Simulation summary

formula  symmetry  system  method  remark  result
Sn$_3$SiGe$_4$  Cm  -  BEEF-vdW  -  average DOS within approximately ±0.4 eV of the Fermi level 0.096 states/eV per atom
L21 ScCu$_2$Ga  -  Hf$_\text{Sc}$, substitution level 1/8  HSEsol  -  average DOS within approximately ±0.4 eV of the Fermi level 0.222 states/eV per atom
Mg2Pd3Cu3  Pmmm  -  DFT (PBEsol)  -  average DOS within approximately ±0.4 eV of the Fermi level 0.256 states/eV per atom
LuMn$_4$Al$_8$  C2/m  Ni$_\text{Al}$ (14-fold site), substitution level 1/16  hybrid DFT (HSE06)  -  average DOS within approximately ±0.4 eV of the Fermi level 0.380 states/eV per atom
Nb$_2$VMo$_5$  I4/mmm  -  r²SCAN+D3(BJ)-ATM  -  average DOS within approximately ±0.4 eV of the Fermi level 0.579 states/eV per atom
Ba$_6$Os$_2$N$_6$O  R$\bar{3}$  -  DFT (PBEsol)  -  average DOS within approximately ±0.4 eV of the Fermi level 0.600 states/eV per atom; degree of spin polarisation around E$_F$ 7.06 %; maximum atom-resolved spin moment 0.045 Bohr magnetons
TiPd$_6$In  P4/mmm  Nb$_\text{Ti}$, substitution level 1/4  MS1  -  average DOS within approximately ±0.4 eV of the Fermi level 0.450 states/eV per atom
orthorhombic SrCuO$_2$  -  Hf$_\text{Cu}$, substitution level 1/8  hybrid DFT (HSE06)  doubtful: the cells may differ in a second way, such as a distortion that only some of them made, so their differences needn't come from the stated change  average DOS within approximately ±0.4 eV of the Fermi level 0.132 states/eV per atom
Sc4ZrCu  P4/mmm  -  hybrid DFT (HSE06)  -  average DOS within approximately ±0.4 eV of the Fermi level 0.842 states/eV per atom
TiMoSiC$_3$  P3m1  N$_\text{C}$ (site 1 of 6), substitution level 1/18  DFT (PBEsol)  -  average DOS within approximately ±0.4 eV of the Fermi level 0.370 states/eV per atom
SrNiCuSi  P$\bar{6}$m2  -  hybrid DFT (HSE06)  -  average DOS within approximately ±0.4 eV of the Fermi level 0.390 states/eV per atom
VPt$_4$SSe$_9$  P3m1  Te$_\text{Se}$ (site 8 of 9), substitution level 1/27  r²SCAN+rVV10  doubtful: the cells may differ in a second way, such as a distortion that only some of them made, so their differences needn't come from the stated change  average DOS within approximately ±0.4 eV of the Fermi level 0.244 states/eV per atom; degree of spin polarisation around E$_F$ 44.71 %; M$_{tot}$ per cell 4.018 Bohr magnetons; maximum atom-resolved spin moment 1.611 Bohr magnetons
Pd$_3$Pt$_5$Si$_2$Ge$_6$  Pm  -  EV93  -  average DOS within approximately ±0.4 eV of the Fermi level 0.282 states/eV per atom
MnFeCo2Ni4  P4/mmm  -  WC  -  average DOS within approximately ±0.4 eV of the Fermi level 1.099 states/eV per atom; degree of spin polarisation around E$_F$ -19.02 %; maximum atom-resolved spin moment 2.958 Bohr magnetons
Nb$_2$Ni$_2$GeSi  P4mm  neutral V$_\text{Nb}$ (next to 1 Ge, 4 Nb, 4 Ni and 4 Si), supercell size: 24 atoms  DFT (PBEsol)  -  average DOS within approximately ±0.4 eV of the Fermi level 0.655 states/eV per atom
WPd$_2$Ag  P4/mmm  Au$_\text{Ag}$, Au doping level: 25%  hybrid DFT (HSE06)  -  average DOS within approximately ±0.4 eV of the Fermi level 0.437 states/eV per atom
CrZr$_2$TaC$_4$  Cmmm  -  r²SCAN+rVV10  -  average DOS within approximately ±0.4 eV of the Fermi level 0.206 states/eV per atom; degree of spin polarisation around E$_F$ 23.24 %; maximum atom-resolved spin moment 2.459 Bohr magnetons
Ti$_2$MoC$_3$  Pnma  -  HSEsol  -  average DOS within approximately ±0.4 eV of the Fermi level 0.263 states/eV per atom
Pt$_3$Ag$_5$  P4/mmm  -  mBEEF  -  average DOS within approximately ±0.4 eV of the Fermi level 0.712 states/eV per atom
Ba2YHfO6  Fm-3m  -  DFT (PBEsol)  doubtful: a missing or small moment may come from starting with too little spin, or none  average DOS within approximately ±0.4 eV of the Fermi level 0.801 states/eV per atom
Fe$_6$CoNi$_3$  P4mm  Pt$_\text{Ni}$ (site 3 of 3), Pt doping level: 16.7%  DFT (PBEsol)  -  average DOS within approximately ±0.4 eV of the Fermi level 1.122 states/eV per atom; degree of spin polarisation around E$_F$ -13.04 %; M$_{tot}$ per cell 36.29 Bohr magnetons; maximum atom-resolved spin moment 2.654 Bohr magnetons
Ta$_2$W$_3$C$_5$  P$\bar{6}$m2  neutral V$_\text{W}$ (site 2 of 2), supercell size: 40 atoms  DFT (r2SCAN)  -  average DOS within approximately ±0.4 eV of the Fermi level 0.412 states/eV per atom
Co$_3$Pd$_2$CuSe$_8$  R3m  -  DFT (PBEsol)  -  average DOS within approximately ±0.4 eV of the Fermi level 0.471 states/eV per atom
SrRh$_6$GeAs$_3$  P$\bar{6}$m2  -  r²SCAN+SOC  -  average DOS within approximately ±0.4 eV of the Fermi level 0.449 states/eV per atom
Ca$_5$Bi$_3$O$_{12}$  P$\bar{6}$2m  -  r²SCAN+D3(BJ)+SOC  -  average DOS within approximately ±0.4 eV of the Fermi level 0.140 states/eV per atom
TiTa$_5$Al$_2$C$_4$  P$\bar{3}$m1  Si$_\text{C}$ (next to 3 Ta and 3 Ti), Si doping level: 25%  r²SCAN+SOC  -  average DOS within approximately ±0.4 eV of the Fermi level 0.355 states/eV per atom
Zn$_2$In$_2$PNO$_2$  Pm  -  SCAN+rVV10  -  average DOS within approximately ±0.4 eV of the Fermi level 0.065 states/eV per atom
ZrNb$_3$N$_4$  P$\bar{6}$m2  -  BEEF-vdW  -  average DOS within approximately ±0.4 eV of the Fermi level 0.272 states/eV per atom
MoNi$_{14}$Ge  P4/mmm  -  DFT (r2SCAN)  -  average DOS within approximately ±0.4 eV of the Fermi level 1.011 states/eV per atom; maximum atom-resolved spin moment 0.900 Bohr magnetons
Ta$_6$VRu  I4/mmm  -  MS-PBEl  -  average DOS within approximately ±0.4 eV of the Fermi level 0.965 states/eV per atom
CoAg$_2$Al$_2$  I4mm  In$_\text{Al}$ (12-fold site), substitution level 1/10  DFT (r2SCAN)  -  average DOS within approximately ±0.4 eV of the Fermi level 0.375 states/eV per atom; degree of spin polarisation around E$_F$ -20.23 %; M$_{tot}$ per cell 5.689 Bohr magnetons; maximum atom-resolved spin moment 1.289 Bohr magnetons
Y$_2$Cu$_7$Al  P$\bar{4}$m2  -  DFT (r2SCAN)  -  average DOS within approximately ±0.4 eV of the Fermi level 0.494 states/eV per atom